First-principles data

La4CoN in #12 | r2SCAN+rVV10 | exfoliation energy 71.4 meV/Å² | exfoliation energy 310 meV/atom | layer states at Fermi level 0.88 per eV per atom | layer work function 3.07 eV | layer net moment 1.39 μB per formula unit
Ca3HgBr8 in #166 | r2SCAN+rVV10 | exfoliation energy 10.7 meV/Å² | exfoliation energy 54 meV/atom | layer ionisation energy 7.53 eV
TiNbS4 in P2/m | r2SCAN+rVV10 | exfoliation energy 20.2 meV/Å² | exfoliation energy 67 meV/atom | exfoliation energy from a better stacking 22.8 meV/Å² | layer states at Fermi level 0.38 per eV per atom | layer work function 5.60 eV
MgSc2I6 in #12 | r2SCAN+rVV10 | exfoliation energy 13.2 meV/Å² | exfoliation energy 63 meV/atom | layer ionisation energy 4.14 eV | layer electron affinity 3.85 eV